tetragonal CdSnSb2(211) slab (space group I-42d, #122); r2SCAN+rVV10; surface energy: 0.57 J m⁻²
monoclinic Fe3CoGa (space group Cm, #8); r2SCAN; shear modulus μ: 79 GPa; elastic modulus: 204 GPa
tetragonal PrCo2Ge2(105) slab (space group I4/mmm, #139), spin polarisation off; r2SCAN; vacuum work function: 3.52 eV
hexagonal Ga4Se3S (space group P-6m2, #187); HSE06+D3; atomic volume: 22.9 Å^3/atom
rhombohedral Mg16Zr32CN16 (space group R3m, #160), spin polarisation off; r2SCAN; density: 5.10 g/cm^3; cohesive energy per atom: 5.49 eV atom⁻¹; Fermi-level density of states: 0.662 per eV per atom
trigonal Ba3Bi2MgO9(01-12) slab (space group P-3m1, #164); r2SCAN+rVV10; ionization potential (IP): 5.69 eV
TiNb2N (space group P4/nmm); r2SCAN; density: 7.31 g/cm^3; E_hull (compound itself excluded from the hull): 127 meV atom⁻¹; cohesive energy per atom: 6.44 eV atom⁻¹; Fermi-level density of states: 0.61 per eV per atom
hexagonal HoGaGe(11-20) slab (space group P6_3/mmc, #194); r2SCAN (remark: perhaps lowered by a distortion); surface energy: 0.72 J m⁻²